DFT results

r2SCAN run on AgCuI4Mg (#39) finished: hole mass (harmonic mean over directions) = 1.011 m_e, energy relative to the I-4 order = 2.113 meV/atom